Simulation summary

Compound, Case, Functional, Shortest bond length of Pb at its most favorable position at the domain wall [angstrom], q_Bader(Pb) at the most stable domain-wall site [e], "Smallest Pb bond length, lower-energy domain [angstrom]", "QB(Pb), lower-energy domain [e]"
180° domain wall on (010) in ferroelectric orthorhombic Pca2_1 Hf0.5Zr0.5O2 with Pb substituted for Hf at the wall, "with the tetragonal pattern reversed and the polar layers in register, which is locally Pbca, cations ordered in planes that alternate along c, charge 0, defect at (0, 0, 0) of the non-polar parent's cell, one defect per 53 Å² of wall", r2SCAN+rVV10, 2.10, 2.22, 2.09, 2.23